First-principles data

rev-vdW-DF2//r2SCAN+rVV10 gives BF3 adsorbed at a hydroxylated β-Ga2O3(010) surface with 5.8 singly coordinated and 5.8 bridging OH per nm² (molecularly adsorbed at 0.73 per nm²) (remark: not checked against measurements; a bond of the surface opens) an E_ad (negative values indicate attraction to the surface) of -1.33 eV.